crystal; case; functional; remark; mean of the top- and bottom-surface EAs [eV]; calculated E_gap (counting any surface states) [eV]
a free-standing (110) film of 4 cation layers cut from α-PbO2-type (Pbcn) TiO2; indexed on a 4.5 × 5.5 × 4.9 Å cell, with 2 HF taken up on each face per 35 Å² cell; one-shot HSE06 on r2SCAN+rVV10 orbitals and geometries; "not checked against measurements; sensitive to the arrangement of H; one-shot gaps come out too wide in this compound; the k-mesh can miss a band edge"; 4.09; 4.8